Calculated properties

DD-PBE0 on HSE06 geometries gives the (V_Ge–F_i) defect complex in alpha-Ge (at the measured lattice, charge 0, spin 1/2, about Cs symmetry, nucleus: Ge with 4 Ge at 2.43 to 2.45 Å, 2.43 Å from the atom with the most spin) (remark: sensitive to the k-mesh; the isotropic part lacks core polarization) an a_iso(⁷³Ge) of -9.59 MHz and an anisotropic ⁷³Ge hyperfine coupling constant b (A∥ = a + 2b) of -2.34 MHz.